Calculated properties

crystal  symmetry  theory  remark  result
Mg3BN3  P4/mmm, tetragonal  MN15-L  doubtful  hole eff. mass (directional harmonic avg.) 0.764 m_0
V4ZnC2S  P-6m2, hexagonal  GGA-PBEsol  -  bulk modulus B 188 GPa
CaZnSi  Imma, orthorhombic  PET-OMAD-S (machine-learned potential)  -  shear modulus (VRH average) 40.78 GPa; Young's modulus (Voigt–Reuss–Hill average) 100.7 GPa; ν_H 0.234; v_L (polycrystal) 5.361 km s⁻¹; v_t (polycrystal) 3.157 km s⁻¹; elastic Debye temperature θ_D 397.0 K
ZrScAu2  P4mm  revTPSS  -  DOS within ~0.4 eV of E_F 0.936 states/eV per atom